DFT (r2SCAN) gives Rb3CuO2(1 1 3) surface [#92] (remark: may be polar) a surface formation energy of 0.38 J/m².
Boltzmann equation in r2SCAN predicts that ZnRuO4 [#13] (remark: without scattering by spins) has a max/min LTC anisotropy at 300 K (DFT-r2SCAN + BTE) of 2.16, a smallest eigenvalue of the κ_L tensor at 300 K (r2SCAN-BTE) of 3.49 W/m-K and a directionally averaged lattice contribution to the thermal conductivity at 300 K (DFT, r2SCAN) of 5.1 W/m-K.
DFT (r2SCAN) gives Mg3MnTe4 [P-4m2] a ΔE_f of -0.94 eV per atom.
r2SCAN, from the optical spectrum gives Ag5Al3 [Amm2] a plasma frequency of the Drude term of 7.09 eV.
r2SCAN+DMFT at 600 K with a fixed double counting gives Mn2Fe [#139] a resistivity change with the assumed scattering rate scaled by 0.1 of 5 %, a paramagnetic-state power factor at 600 K from dynamical mean-field theory of 0.0 μW/(cm K²) and a κ_el (DMFT, PM phase, T = 600 K) of 14.9 W/m-K.
hybrid DFT (HSE06) gives ordered Hg0.5Cd0.5S [#156] a net spin moment of 0.00 Bohr magnetons per atom.
DFT (r2SCAN) gives HgBe2Te3 [#9] a maximum directional lattice thermal conductivity at 300 K from the Boltzmann transport equation with r2SCAN of 3.09 W/m-K.
Boltzmann equation in r2SCAN gives CuHg2BSe4 [#82] (remark: without scattering by electrons) a max/min LTC anisotropy at 300 K (DFT-r2SCAN + BTE) of 1.18, a smallest eigenvalue of the κ_L tensor at 300 K (r2SCAN-BTE) of 0.62 W/m-K and a directionally averaged lattice contribution to the thermal conductivity at 300 K (DFT, r2SCAN) of 0.69 W/m-K.
DFT (r2SCAN) predicts that Ba2PrSbO6 [R-3] has a volume per atom of 16.0 Å³ per atom.
DFT (r2SCAN) predicts that CsSbTeO6 [Imma] has a theoretical direct band gap of 1.99 eV.
r2SCAN+U gives BiMn2O6 [P-31m] a density of 6.87 g/cc and a decomposition energy ΔE_d (compound minus competing phases) of -12 meV/atom.
DFT (r2SCAN) gives Ti2GaN [P63/mmc] a r2SCAN λ⟨ω²⟩ with spin-orbit correction where applied of 414 meV² and a logarithmic moment ω_log of the Eliashberg spectral function at the r2SCAN level, after any spin-orbit correction of 28.2 meV.